{"formula": "Cr3Si-type Nb₃Pt", "xc": "r2SCAN+SOC", "density of states within about 0.2 eV of the Fermi energy [states/eV per atom]": 1.235}
{"formula": "CuF₆Sr", "sg": "C2/m, monoclinic", "case": "using the CaCuF₆ cell parameters", "xc": "PBEsol", "remark": "doubtful", "density of states within about 0.2 eV of the Fermi energy [states/eV per atom]": 0.504}
{"formula": "Rh₅Sn₃", "sg": "Cmmm, orthorhombic", "case": "(001) in-plane biaxial strain of -1.2%", "xc": "WC", "density of states within about 0.2 eV of the Fermi energy [states/eV per atom]": 0.583}
{"formula": "Nb₃Ru₅Ti₂", "sg": "P4/mmm, tetragonal", "case": "shear strain of +3% between the [001] and [110] directions", "xc": "AM05", "density of states within about 0.2 eV of the Fermi energy [states/eV per atom]": 0.926}
{"formula": "Co₅W", "sg": "Cmmm, orthorhombic", "xc": "PBEsol", "density of states within about 0.2 eV of the Fermi energy [states/eV per atom]": 1.270, "spin polarization near the Fermi level [%]": -25.30, "GH [GPa]": 135.9, "E_Hill [GPa]": 347.7, "max. atomic spin moment ms [Bohr magnetons]": 1.027, "νH": 0.280}
{"formula": "Ca₂LiO₆Ru", "sg": "I4/m, tetragonal", "case": "[110] axis strained uniaxially by +1.6%", "xc": "PBEsol", "density of states within about 0.2 eV of the Fermi energy [states/eV per atom]": 0.459, "spin polarization near the Fermi level [%]": 39.92, "max. atomic spin moment ms [Bohr magnetons]": 0.371, "energy relative to the unstrained structure [meV/atom]": 0.996, "σ (uniaxial, tension positive) [GPa]": 1.759}
{"formula": "Bi₂SnZn", "sg": "Fm3̄m, cubic", "xc": "r2SCAN", "density of states within about 0.2 eV of the Fermi energy [states/eV per atom]": 0.584, "⟨vF⟩ [10⁵ m/s]": 8.823}
{"formula": "Ga₂In", "sg": "I4/mmm, tetragonal", "case": "[100] axis strained uniaxially by +3%", "xc": "MS-B86bl", "remark": "doubtful: the k-mesh, or the interpolation on it, may be too coarse", "density of states within about 0.2 eV of the Fermi energy [states/eV per atom]": 0.381, "⟨vF⟩ [10⁵ m/s]": 12.29}
{"formula": "InPt₃", "sg": "I4/mmm, tetragonal", "case": "[110] axis strained uniaxially by +2.4%", "xc": "HSE06", "density of states within about 0.2 eV of the Fermi energy [states/eV per atom]": 0.498, "⟨vF⟩ [10⁵ m/s]": 5.238, "energy relative to the unstrained structure [meV/atom]": 1.952, "σ (uniaxial, tension positive) [GPa]": 1.606}
{"formula": "Al₂CoNi", "sg": "Fm3̄m, cubic", "xc": "PBEsol", "density of states within about 0.2 eV of the Fermi energy [states/eV per atom]": 0.722, "spin polarization near the Fermi level [%]": -10.24, "max. atomic spin moment ms [Bohr magnetons]": 0.244}
{"formula": "Cu₂S₄Si", "sg": "I4̄2m, tetragonal", "xc": "PBEsol", "density of states within about 0.2 eV of the Fermi energy [states/eV per atom]": 0.760}
{"formula": "Nb5Ru", "sg": "Cmmm", "case": "+1.5% shear strain between [001] and [100]", "xc": "PBEsol", "density of states within about 0.2 eV of the Fermi energy [states/eV per atom]": 0.747, "energy relative to the unstrained structure [meV/atom]": 0.640, "σ_shear [GPa]": 0.802}
{"formula": "UFe5Si3", "sg": "P4/mmm", "xc": "PBEsol", "remark": "doubtful", "density of states within about 0.2 eV of the Fermi energy [states/eV per atom]": 0.953, "spin polarization near the Fermi level [%]": -39.44, "GH [GPa]": 124.2, "E_Hill [GPa]": 310.4, "elastic constant C11 [GPa]": 358.6, "elastic constant C12 [GPa]": 110.5}
{"formula": "Co₂Ga₄Sc", "sg": "R3̄m, rhombohedral", "xc": "r2SCAN", "density of states within about 0.2 eV of the Fermi energy [states/eV per atom]": 0.537, "GH [GPa]": 52.17, "E_Hill [GPa]": 138.1, "elastic constant C11 [GPa]": 224.2, "elastic constant C12 [GPa]": 110.9, "elastic constant C13 [GPa]": 79.22}
{"formula": "Ag₃Al₂Sr", "sg": "P6/mmm, hexagonal", "case": "[0001] axis strained uniaxially by -1.5%", "xc": "HSE06", "density of states within about 0.2 eV of the Fermi energy [states/eV per atom]": 0.357, "σ (uniaxial, tension positive) [GPa]": -1.682}
{"formula": "AuNaTe₂", "sg": "C2/m, monoclinic", "case": "(001) in-plane biaxial strain of +2%", "xc": "r2SCAN", "density of states within about 0.2 eV of the Fermi energy [states/eV per atom]": 0.167, "⟨vF⟩ [10⁵ m/s]": 8.489, "energy relative to the unstrained structure [meV/atom]": 4.040, "mean in-plane stress σ∥ (positive = tensile) [GPa]": 1.037}